We ran LAK on Tl2CO (P3m1) and found that its DOS near E_F (about ±0.2 eV) is 0.197 states/eV per atom and its Fermi velocity averaged over the Fermi surface is 4.547 10⁵ m/s.
We ran AM05 on VAlO3 (R32) (+1.5% biaxial strain in the (0001) plane) (remark: doubtful: the average over energy may be far from the value at the Fermi level itself, and can even change the other way) and found that its DOS near E_F (about ±0.2 eV) is 0.482 states/eV per atom.
When hafnium nitride (P63/mmc) (started as NiAs type) is calculated with WC, the DOS near E_F (about ±0.2 eV) is 0.367 states/eV per atom.
We ran PBEsol on Ti4CN3 (Cmmm) and found that its DOS near E_F (about ±0.2 eV) is 0.355 states/eV per atom.
When Ag2Te (Cmce) is calculated with r2SCAN, the DOS near E_F (about ±0.2 eV) is 0.072 states/eV per atom, the shear modulus (VRH average) is 12.27 GPa, the E_VRH is 34.44 GPa, the relative energy vs. the P21/c polymorph is 40.79 meV atom⁻¹, the Voigt-Reuss-Hill Poisson ratio ν_VRH is 0.404 and the polycrystalline longitudinal sound velocity is 3.092 km/s.
When NiAuSn8 (C222) (+4.5% uniaxial strain along [001]) is calculated with r2SCAN, the DOS near E_F (about ±0.2 eV) is 0.405 states/eV per atom.
We ran PBEsol on NbWCN (Pmma) (-4.5% biaxial strain in the (001) plane) and found that its DOS near E_F (about ±0.2 eV) is 0.229 states/eV per atom, its E_strain is 104.4 meV atom⁻¹ and its mean in-plane stress σ_∥ (positive = tensile) is -37.94 GPa.
We ran r2SCAN+SOC on LaRu3Si2 (P6/mmm) (-3% uniaxial strain along [0001]) (remark: doubtful: it relaxed to a cell whose proportions differ from the given one's by over 8%) and found that its DOS near E_F (about ±0.2 eV) is 0.309 states/eV per atom, its E_strain is 12.86 meV atom⁻¹ and its axial stress under uniaxial loading (tensile positive) is -8.269 GPa.
We ran rev-vdW-DF2 on HfSi3C3Sn (P3m1) and found that its DOS near E_F (about ±0.2 eV) is 0.339 states/eV per atom.
We ran PBEsol on L11 NiCu (R-3m) (-2.4% uniaxial strain along [1-100]) (remark: doubtful) and found that its DOS near E_F (about ±0.2 eV) is 0.836 states/eV per atom.
When AuGaH4 (Cmmm) is calculated with r2SCAN+rVV10, the DOS near E_F (about ±0.2 eV) is 0.008 states/eV per atom.
We ran vdW-DF-cx on SbGaSe2Te (Cm) (-1% biaxial strain in the (100) plane) and found that its DOS near E_F (about ±0.2 eV) is 0.322 states/eV per atom.
When lanthanum (I4/mmm) is calculated with r2SCAN+SOC, the DOS near E_F (about ±0.2 eV) is 2.053 states/eV per atom and the Fermi velocity averaged over the Fermi surface is 3.744 10⁵ m/s.
When LiCaIn2 (F-43m) is calculated with r2SCAN, the DOS near E_F (about ±0.2 eV) is 0.507 states/eV per atom and the Fermi velocity averaged over the Fermi surface is 6.225 10⁵ m/s.
We ran PBEsol on TaNi3Cu3Ga (Pmmm) (-0.8% uniaxial strain along [100]) and found that its DOS near E_F (about ±0.2 eV) is 0.985 states/eV per atom and its E_strain is 0.216 meV atom⁻¹.
When V6GeAl (Pm-3) is calculated with PBE, the DOS near E_F (about ±0.2 eV) is 1.591 states/eV per atom, the spin polarization near E_F is -8.75 % and the largest atomic spin magnetic moment is 0.215 μ_B.
We ran PBEsol on antiperovskite Co3SnC (Pm-3m) (+2.4% biaxial strain in the (001) plane) and found that its DOS near E_F (about ±0.2 eV) is 0.811 states/eV per atom, its spin polarization near E_F is -20.57 % and its largest atomic spin magnetic moment is 0.646 μ_B.
We ran AM05 on Rh3AgB4 (Pmm2) (+1.5% uniaxial strain along [001]) and found that its DOS near E_F (about ±0.2 eV) is 0.621 states/eV per atom.
When PbSrHfNbO6 (F-43m) (-1.5% biaxial strain in the (001) plane) is calculated with PBEsol, the DOS near E_F (about ±0.2 eV) is 0.324 states/eV per atom, the E_strain is 8.424 meV atom⁻¹ and the mean in-plane stress σ_∥ (positive = tensile) is -6.645 GPa.
We ran optB88-vdW on A15 Zr3Au (+2% biaxial strain in the (110) plane, other dimensions held) and found that its DOS near E_F (about ±0.2 eV) is 1.161 states/eV per atom.
When a 2D sheet of PbHfNP (+3% biaxial strain in its plane) is calculated with PBEsol, the DOS near E_F (about ±0.2 eV) is 0.172 states/eV per atom.
We ran r2SCAN on Fe3Ni2 (C2/m) (+2.4% biaxial strain in the (100) plane) (remark: doubtful: the cells may differ in a second way, such as a distortion that only some of them made, so their differences needn't come from the stated change) and found that its DOS near E_F (about ±0.2 eV) is 0.714 states/eV per atom and its spin polarization near E_F is -63.30 %.
When Ni3Fe (R-3m) (at 6 GPa) is calculated with r2SCAN, the DOS near E_F (about ±0.2 eV) is 0.895 states/eV per atom, the Fermi velocity averaged over the Fermi surface is 3.543 10⁵ m/s, the spin polarization near E_F is -69.56 % and the largest atomic spin magnetic moment is 2.748 μ_B. Experiment gives Ni3Fe (Cu3Au type (L1_2), Pm-3m) at ambient pressure an ordered moment of 2.97 μB (for Fe, 298 K, neutron diffraction and magnetization).
When Mn6GaSn (P-6m2) (+1.6% uniaxial strain along [0001]) is calculated with PBEsol, the DOS near E_F (about ±0.2 eV) is 1.373 states/eV per atom, the spin polarization near E_F is 44.82 %, the largest atomic spin magnetic moment is 1.518 μ_B, the E_strain is 2.527 meV atom⁻¹ and the axial stress under uniaxial loading (tensile positive) is 4.527 GPa.